First-principles data

Within r²SCAN, B2 NbRu (Pm-3m) is found to have a density of 10.17 g/cm³, a cohesive energy of 6.58 eV/atom and a states at Fermi level of 1.26 per eV per atom.